DFT results

## Mg2HgZn3O6 (space group P3m1)
DFT-r2SCAN results
calculated band gap: 0.29 eV

## MgCaS2 (space group R-3m)
DFT-HSE06 results
calculated band gap: 3.79 eV

## orthorhombic ordered Cd0.5Hg0.5Te (space group Pmn21), 1 GPa
OFR2 results
calculated band gap: 0.17 eV

## hexagonal RbCuTe (space group P-6m2)
DFT (LDA) results
calculated band gap: 0.56 eV

## monoclinic In3PAsSb (space group Cm)
optPBE-vdW results
calculated band gap: 0.00 eV

## AgRhSe2 (space group R3m)
DFT-HSE06 results
calculated band gap: 1.03 eV

## tetragonal InGa2Al2As5 (space group I-4m2), ε = +3% along [110], all other strain components zero
revTPSS results
calculated band gap: 0.57 eV

## Sc3Ir2Zn (space group P4/mmm)
HISS results
calculated band gap: 0.00 eV

## monoclinic YBS3 (space group C2/m), biaxially strained by +0.75% in the (001) plane
r2SCAN+D3(BJ)-ATM results
calculated band gap: 1.70 eV

## tetragonal LaTiPd2 (space group P4/mmm)
r2SCAN+SOC results
calculated band gap: 0.00 eV

## Al2GaB2P5 (space group Cm), +1.5% uniaxial strain along [010]
DFT-HSE06 results
calculated band gap: 1.32 eV

## tetragonal AgCuAl2 (space group I-4m2), with the lattice vectors of AgCuZn2
DFT (LDA) results
calculated band gap: 0.00 eV